PBE gives TiNbMo₂ (0 1 0) (space group Imm2) (4.5 Å slab) a computed bandgap of 0.00 eV. HSE06 gives a sheet of ordered SnS₁.₅Se₀.₅ (space group Cm) (1-layer slab) a computed bandgap of 1.82 eV. PBE+D2 gives a sheet of Sb₂SSeTe (space group R3m) (1-layer slab) a computed bandgap of 0.96 eV. revPBE predicts that Ta₂WPtSi₃Ge (space group Pm) has a computed bandgap of 0.00 eV. PBE predicts that FeNiB₂ (1 0 0) (space group Pmn2₁) (4.6 Å slab) (remark: doubtful) has a computed bandgap of 0.00 eV. optB86b-vdW gives Co₄Pd₃ (space group C2/m) a computed bandgap of 0.00 eV. r2SCAN gives NaLaTe₂ (space group R3̄m) a computed bandgap of 1.84 eV. PBE predicts that CdSiCTe (space group P3m1) has a computed bandgap of 0.00 eV. HSE06 gives Sc₄ZrTi₂O₁₂ (space group R3̄) a computed bandgap of 4.62 eV. HSE06@PBE gives InGa₂P₃ (112̄0) (space group P3m1) (5.9 Å slab) a computed bandgap of 1.12 eV. HSE06@PBE predicts that the (11-20) surface of ferroelectric LiTaO3 (space group R3c) (5.1 Å film) has a computed bandgap of 5.67 eV. As measured, bulk LiTaO3 (R3c) has a band gap of 4.7 eV. WC predicts that a sheet of BN has a computed bandgap of 4.64 eV.